Calculated properties

amorphous Al3O3N, one triplet O2 molecule, at one cell's lowest site, centred 1.72 Å from the nearest atom of the undisturbed glass, closest contact O to Al 1.98 Å
functional: r2SCAN+rVV10
remark: not checked against measurements; a learned potential made the glass; bonds of the glass change; the search can miss sites where the gas takes an electron or reacts; the gas is partly an ion, which semilocal DFT favours; some of the gas's spin passes to the glass
ΔE_sol (free gas → dissolved state, negative if exothermic): 1.76 eV
solution-energy zero-point correction ΔE_ZPE: 0.06 eV

H interstitial near the m-ZrO2(001)/a-SiO2 interface, distance to interface 2 = 6.8 Å, in a-SiO2, CN(O) = 1 at q = +1, CN(Si) = 1 at q = -1
functional: r2SCAN
remark: one site in one model; shallow levels aren't counted; its depth differs with its charge
favoured charge state with the Fermi level at the valence band edge of monoclinic ZrO2: 1 e
thermodynamically stable charge q with EF at EC of monoclinic ZrO2: -1 e

Mo-site Mg in amorphous MoN, arithmetic mean over sites
functional: r2SCAN
remark: not checked against measurements; a learned potential made the glass; other atoms move most in some hops; sites were chosen for an easy hop of the host's atom
hopping barrier to a neighbouring vacant Mo site: 0.44 eV

first transition state for breaking the Ti-N bond of the cluster Ti(OH)3-NHTi(OH)3 (modelling the oxidised surface of titanium nitride) with HBr in water, 3 further explicit waters, etchant at 1 mol/L, its parts already together, a path on which the metal first binds the new group; at this point: Ti-Br forms
functional: ωB97M-V/SMD//B3LYP-D4
Wiberg bond index of the forming Ti–Br bond: 0.10

2H-tungsten disulfide (space group P63/mmc, No. 194), vacancy on the tungsten sublattice neighboring a hydrogen interstitial, 2H phase, experimental lattice parameters, -1 charge state, Cs symmetry
functional: HSE06
remark: the ground state's spin is unsure
d(H–S) at the defect: 1.350 Å

amorphous In-Zn-O with In:Zn = 1:5, Zn atom (neighbours O at 1.94, 1.97 and 2.09 Å; H at 1.66 Å; nearest metal Zn at 2.46 Å; 1.66 Å from the defect) at interstitial H (charge -1; as H on metal; nearest metals Zn at 1.7 Å, Zn at 1.7 Å, Zn at 2.6 Å, In at 2.6 Å and In at 3.3 Å)
functional: r2SCAN
remark: not checked against measurements; a learned potential made the glass; usually not the lowest form at this charge; without the cell's charged background, about 0.2 eV higher per unit of positive charge; with the core hole its sign may differ
initial-state zinc 1s core-electron binding energy minus its mean value in the film without defects: 0.83 eV
initial-state ΔBE(Zn 1s) vs. the same atom without the defect: 0.77 eV

α-cristobalite SiO2(101) with 4.9 single silanols per nm², band of the O-H stretch of weakly hydrogen-bonded OH bonded to Si (2 modes per cell) at the reacting site before the step Zn-O-H* + HfCl4 → Zn-O-HfCl3* + HCl (earlier: ZnMe2 binds at O-H and loses Me as CH4, then H2O replaces the grafted group's Me with OH, releasing CH4), 1.6 nm² cell
functional: PBEsol
remark: not checked against measurements; rough, from few k-points
infrared band strength per cell, summed over the two in-plane axes: 1100 km/mol

6-cation-layer rutile (P42/mnm) GeO2(110) slab in vacuum, 2×1 cell, bare, 2 Y_Ge + 1 V_O per 36 Å² cell, dopants in the second cation layer
functional: one-shot HSE06 on r2SCAN+rVV10 orbitals and geometries
remark: the same calculation in r2SCAN+rVV10 missed its lab check
Y segregation energy relative to the slab centre (negative if favourable): 0.025 eV per Y

gas-phase ligand-exchange reaction ZrF4 + SiCl4 → ZrClF3 + SiCl3F
functional: ωB97M-V//ωB97X-D3(BJ)
remark: not checked against measurements
ΔH_rxn at 298 K: -28.0 kJ mol⁻¹
ΔGr at 1 bar and 100 °C: -36.4 kJ mol⁻¹
ΔGr at 1 bar and 200 °C: -38.6 kJ mol⁻¹
ΔGr at 1 bar and 300 °C: -40.7 kJ mol⁻¹
ΔGr at 1 bar and 400 °C: -42.8 kJ mol⁻¹

ruthenium monosilicide (RuSi) (space group Pm-3m, No. 221), vacancy-assisted rhodium migration, substitutional on the Si site, paired with a Si vacancy, chemical potentials limited by the elemental phases or spontaneous vacancy formation, competing compounds neglected
functional: r2SCAN
remark: this method missed its lab check; an upper bound; diffusion in real samples may be far faster
Ru-rich activation energy for diffusion via equilibrium vacancies: 2.30 eV
Si-rich activation energy for diffusion via equilibrium vacancies: 2.57 eV

gaseous ZnCl2(NCMe), name: (acetonitrile)dichlorozinc
functional: G0W0@ωB97X-D3(BJ)//ωB97X-D3(BJ)
remark: not checked against measurements
negative of the energy of occupied level 2 relative to vacuum, counted from the highest, degenerate levels grouped: 11.0 eV
negative of the energy of occupied level 3 relative to vacuum, counted from the highest, degenerate levels grouped: 11.6 eV
negative of the energy of occupied level 4 relative to vacuum, counted from the highest, degenerate levels grouped: 12.3 eV
negative of the energy of occupied level 5 relative to vacuum, counted from the highest, degenerate levels grouped: 14.3 eV
negative of the energy of occupied level 6 relative to vacuum, counted from the highest, degenerate levels grouped: 16.0 eV
negative of the energy of occupied level 7 relative to vacuum, counted from the highest, degenerate levels grouped: 17.4 eV

hydroxylated monoclinic HfO2(001), with 7.6 bridging OH per nm², surface Hf atom (bonded to 6 O, and to O of the adsorbate; 1.1 Å below the adsorbate-free surface's top heavy atom) beside reacted HCOOH (split into CHO2 (on Hf) and H (on O)), coverage 0.95 per nm²
functional: PBEsol ΔSCF on r2SCAN+rVV10 geometries
remark: its lab check passed, but had no case like this; other products may be lower; less sure for a transition metal in a compound
binding energy offset of the hafnium 4f7/2 photoemission peak from the substrate's own peak: 0.40 eV

amorphous In-Ga-Zn oxide (In:Ga:Zn = 1:4:1), O atom (bonded to 1 In and 2 Ga; 3.22 Å from the defect) at interstitial H (charge -1; as H on metal; nearest metals Ga at 1.7 Å, Ga at 1.8 Å, Ga at 2.6 Å, Zn at 2.7 Å and In at 3.1 Å)
functional: HSE06 on r2SCAN geometries
remark: such values missed their lab check; a learned potential made the glass; usually not the lowest form at this charge
C_Q(¹⁷O): 5.96 MHz

amorphous Ga-Zn-O with Ga:Zn = 1:5, O atom (neighbours Zn at 1.91 Å (which has 4 O), Zn at 1.99 Å (4 O), Zn at 2.02 Å (4 O), Zn at 2.49 Å (5 O)), sample 7, generated by quenching, no defect introduced, smeared by 1 eV, energy axis anchored to the peak position measured for ZnO
functional: r2SCAN with a full core hole
remark: such values missed their lab check; a learned potential made the glass
O K-edge absorption onset at a cross section of 0.25 Mb: 531.44 eV
intensity-weighted mean energy of the O K-edge absorption (528–548 eV): 538.28 eV
O K-edge XAS peak position (1st of 3 peaks): 533.7 eV
E_peak (O K-edge XAS, 2nd of 3 peaks): 537.6 eV
energy position of peak 3 of 3 in the O K-edge absorption spectrum: 539.7 eV

bare Pt(111), one impact of a neutral 4 eV Xe atom, incident at 45° from the normal, on a line that passes 0.89 Å from Pt at the top and 1.11 Å from Pt at the top, slab at 0 K, depths below the host's highest atom, negative above it
functional: r2SCAN molecular dynamics
remark: one trajectory, not a mean
instantaneous slab kinetic energy (t = 148.4 fs): 0.43 eV
instantaneous slab kinetic energy (t = 178.4 fs): 1.08 eV
instantaneous slab kinetic energy (t = 214.4 fs): 0.62 eV
instantaneous slab kinetic energy (t = 250.4 fs): 0.61 eV
instantaneous slab kinetic energy (t = 322.4 fs): 0.88 eV
instantaneous slab kinetic energy (t = 358.4 fs): 0.94 eV

hexagonal La2O3 (space group P-3m1), Sn on La's site, net spin 0 μB at charge -1 and 1 μB at charge -2, in a metastable form at charge -1
functional: HISS
remark: one charge is never the lowest (negative U); one vibration describes it poorly; the host also self-traps holes; from an extrapolated curve; such barriers missed their lab check, and real ones can be far lower
Marcus activation energy for hole capture by the defect in charge state -2: 2.07 eV